the hexagonal Zr₅GaSn₃ (112̄0) surface (space group P6₃/mcm) was studied in r2SCAN meta-GGA, where its work function φ equals 4.03 eV. Fm-3m SrS(100) on Pm-3m RbMnF3(100) was studied in r²SCAN+rVV10, where its ideal work of separation equals 1.33 J m-2, its shortest interatomic distance across the interface equals 2.42 Å and its interface dipole potential equals 0.324 eV. Zr₅Si₃ on InGaP₂(110) was studied in r2SCAN meta-GGA, where its specific interfacial energy equals -0.00588 J m-2. orthorhombic CdSc₂O₄ (space group Pnma) was studied in DD-RSH-CAM with spin-orbit coupling, where its computed band gap Eg equals 4.98 eV.